Simulation summary

According to r2SCAN meta-GGA, the (110) face of MgMoTi<sub>2</sub> in P4/mmm, no. 123 (4.5 Å film) has an average DOS within approximately ±0.2 eV of the Fermi level of 1.051 states/eV per atom.
According to HSE06 hybrid DFT, the (100) surface of CaAu2Si2 in I4/mmm (12.9 Å film) has an average DOS within approximately ±0.2 eV of the Fermi level of 0.329 states/eV per atom.
According to MGGAC, the (010) face of C<sub>5</sub>Hf<sub>3</sub>NbV in Imm2, no. 44 (6.7 Å film) has an average DOS within approximately ±0.2 eV of the Fermi level of 0.291 states/eV per atom.
According to HSE06 hybrid DFT, the (100) face of HfNiSi<sub>2</sub> in P4/nmm, no. 129 (11.0 Å film) has an average DOS within approximately ±0.2 eV of the Fermi level of 0.353 states/eV per atom.
According to r2SCAN meta-GGA, the (0001) face of Ru<sub>3</sub>Ta in R-3m, no. 166 (8.8 Å film) has an average DOS within approximately ±0.2 eV of the Fermi level of 0.854 states/eV per atom.
At the GGA-PBEsol level, the (11-20) face of CaHgSn in P6<sub>3</sub>mc, no. 186 (9.6 Å film) shows an average DOS within approximately ±0.2 eV of the Fermi level of 0.214 states/eV per atom.
At the GGA-PBEsol level, the (10-11) face of Pd<sub>2</sub>Te<sub>3</sub> in R-3c, no. 167 (8.6 Å film) shows an average DOS within approximately ±0.2 eV of the Fermi level of 0.557 states/eV per atom.
At the vdW-DF3-opt2 level, a (0001) film of Mg2CuAl (about 13 Å thick (on the ordered crystal's own axes), with Cd for the outermost Mg) shows an average DOS within approximately ±0.2 eV of the Fermi level of 0.383 states/eV per atom.
According to rev-vdW-DF2, Ba<sub>2</sub>GaPt in R3m, no. 160 has an average DOS within approximately ±0.2 eV of the Fermi level of 1.045 states/eV per atom.
According to HSE06 hybrid DFT, Cu<sub>3</sub>Si<sub>2</sub> in R-3m, no. 166 has an average DOS within approximately ±0.2 eV of the Fermi level of 0.221 states/eV per atom.
At the r²SCAN+SOC level, the (10-10) surface of Sc6PtSe2 in P-62m (12.9 Å film) shows an average DOS within approximately ±0.2 eV of the Fermi level of 0.993 states/eV per atom.
According to TASK, the (101) face of Ca<sub>3</sub>Mg<sub>4</sub> in I4/mmm, no. 139 (11.1 Å film) (remark: doubtful) has an average DOS within approximately ±0.2 eV of the Fermi level of 0.557 states/eV per atom.
At the HSE03 level, LaY2RhPd2Sn3 in Amm2 shows an average DOS within approximately ±0.2 eV of the Fermi level of 0.399 states/eV per atom.
At the GGA-PBEsol level, the (010) face of Co<sub>2</sub>Cr in Cmcm, no. 63 (6.4 Å film) shows an average DOS within approximately ±0.2 eV of the Fermi level of 1.319 states/eV per atom, a DOS spin polarization near E<sub>F</sub> of -14.42 % and a maximum local spin moment of 0.986 Bohr magnetons.
According to vdW-DF-cx, the (101) face of Ir<sub>2</sub>NiSc<sub>3</sub> in P4/mmm, no. 123 (6.0 Å film) has an average DOS within approximately ±0.2 eV of the Fermi level of 0.525 states/eV per atom.
At the HISS level, the (001) face of CrTa<sub>2</sub> in I4/mmm, no. 139 (14.5 Å film) shows an average DOS within approximately ±0.2 eV of the Fermi level of 0.536 states/eV per atom.
At the r2SCAN meta-GGA level, the (0001) face of Nb<sub>3</sub>Se<sub>4</sub> in P6<sub>3</sub>/m, no. 176 (8.6 Å film) shows an average DOS within approximately ±0.2 eV of the Fermi level of 0.750 states/eV per atom.
According to r²SCAN+rVV10, a sheet of CGeInV in R3m, no. 160 (2 layers) has an average DOS within approximately ±0.2 eV of the Fermi level of 0.368 states/eV per atom.
According to GAM, the (110) face of CoCu<sub>2</sub>Ni<sub>3</sub> in P4mm, no. 99 (7.0 Å film) has an average DOS within approximately ±0.2 eV of the Fermi level of 1.369 states/eV per atom and a maximum local spin moment of 2.026 Bohr magnetons.
According to r2SCAN meta-GGA, the (100) face of scheelite-type KO<sub>4</sub>Ru (8.5 Å film) has an average DOS within approximately ±0.2 eV of the Fermi level of 0.491 states/eV per atom, a DOS spin polarization near E<sub>F</sub> of 98.63 % and a maximum local spin moment of 0.663 Bohr magnetons.
According to TM, the (100) surface of LaAuZn2Ge in I4mm (8.5 Å film) has an average DOS within approximately ±0.2 eV of the Fermi level of 0.524 states/eV per atom.
At the GGA-PBEsol level, the (010) face of Co<sub>5</sub>Fe in Cmmm, no. 65 (10.5 Å film) shows an average DOS within approximately ±0.2 eV of the Fermi level of 1.214 states/eV per atom, a DOS spin polarization near E<sub>F</sub> of -65.75 % and a maximum local spin moment of 2.497 Bohr magnetons.
At the r2SCAN meta-GGA level, the (10-11) face of hexagonal close-packed Al (19.6 Å film) shows an average DOS within approximately ±0.2 eV of the Fermi level of 0.376 states/eV per atom.
At the GGA-PBEsol level, the (101) surface of Ru2CoAl3 in P4/mmm (13.9 Å film) shows an average DOS within approximately ±0.2 eV of the Fermi level of 0.800 states/eV per atom.